{"formula": "CdPt3Sr2Sb4", "sg": "#115", "xc": "DFT-r2SCAN", "volumetric mass density [g/cm^3]": 9.289, "average nearest-neighbor distance ⟨d_NN⟩ [Å]": 2.864, "cell length a [Å]": 4.683, "c lattice constant [Å]": 11.08, "⟨d_NN⟩ (Cd site, 4-fold coordination) [Å]": 2.822}
{"formula": "Ga4InNaSe8", "sg": "#111", "xc": "DFT-PBEsol", "volumetric mass density [g/cm^3]": 4.615, "average nearest-neighbor distance ⟨d_NN⟩ [Å]": 2.468, "cell length a [Å]": 5.462, "c lattice constant [Å]": 12.65, "⟨d_NN⟩ (Na site, 4-fold coordination) [Å]": 2.859}
{"formula": "Rb2AgHoF6", "sg": "I4/m", "xc": "DFT-PBEsol", "volumetric mass density [g/cm^3]": 5.105, "average nearest-neighbor distance ⟨d_NN⟩ [Å]": 2.327, "cell length a [Å]": 6.282, "c lattice constant [Å]": 9.193, "⟨d_NN⟩ (Ag site, 6-fold coordination) [Å]": 2.412}
{"formula": "Al3Cu4PtRu2", "sg": "#156", "xc": "DFT-r2SCAN", "volumetric mass density [g/cm^3]": 8.235, "average nearest-neighbor distance ⟨d_NN⟩ [Å]": 2.430, "cell length a [Å]": 4.132, "c lattice constant [Å]": 9.986, "mean radius of the first coordination shell around the ruthenium site [Å]": 2.685}
{"formula": "RuW4Nb2Ta", "sg": "#166", "xc": "DFT-r2SCAN", "volumetric mass density [g/cm^3]": 15.30, "average nearest-neighbor distance ⟨d_NN⟩ [Å]": 2.686, "cell length a [Å]": 4.535, "c lattice constant [Å]": 22.00, "⟨d_NN⟩ (Ru site, 8-fold coordination) [Å]": 2.747}
{"formula": "Cr2CuS4", "sg": "#10", "xc": "DFT-PBEsol", "volumetric mass density [g/cm^3]": 4.484, "average nearest-neighbor distance ⟨d_NN⟩ [Å]": 2.355, "cell length a [Å]": 5.528, "b lattice parameter [Å]": 3.410, "c lattice constant [Å]": 5.813, "β (conventional cell) [degrees]": 91.79}
{"formula": "Ag2InSb", "sg": "#123", "xc": "DFT-r2SCAN", "volumetric mass density [g/cm^3]": 7.908, "average nearest-neighbor distance ⟨d_NN⟩ [Å]": 2.860, "cell length a [Å]": 4.045, "c lattice constant [Å]": 5.804, "⟨d_NN⟩ (Ag site, 6-fold coordination) [Å]": 2.874}
{"formula": "KTaO2", "sg": "P63/mmc", "xc": "DFT-PBEsol", "volumetric mass density [g/cm^3]": 8.473, "average nearest-neighbor distance ⟨d_NN⟩ [Å]": 2.256, "cell length a [Å]": 2.985, "c lattice constant [Å]": 12.81, "⟨d_NN⟩ (K site, 6-fold coordination) [Å]": 2.579}